revPBE gives SnMoSeS3 (Pm) (remark: doubtful: it includes the strain energy of another functional's geometry) a ΔE_mix vs. P21/m SnMoSe₄ and P21/m SnMoS₄ of -4.764 meV atom⁻¹.